cubic perovskite TlMnCl3 (Pm-3m): theory against experiment

Curie-Weiss temperature. Calculations give -251 K with r2SCAN linear response, -188 K with r2SCAN+U fit to orders, -215 K with r2SCAN+U+rVV10 fit to orders and -215 K with r2SCAN+U+rVV10. Measurements give -231 K (powder, fit above 160 K).

Lattice constant a. Calculations give 5.128 Å with vdW-DF2, 5.014 Å with r2SCANh, 5.003 Å with r2SCAN meta-GGA, 5.048 Å with PBE0, 5.025 Å with r2SCAN0, 4.952 Å with vdW-DF3-opt2, 5.052 Å with HSE06 hybrid DFT, 5.038 Å with DFT (PBE), 4.989 Å with r2SCAN+U+rVV10, 4.911 Å with DFT (PBEsol), 4.816 Å with DFT-LDA, 4.981 Å with SCAN, 4.97 Å with rev-vdW-DF2 and 4.942 Å with vdW-DF-cx. Experiment gives 5.02 Å (G0, cubic perovskite, 330 K), 5.025 Å (G0, cubic perovskite, 297 K) and 5.004 Å (G0, cubic perovskite, 300 K).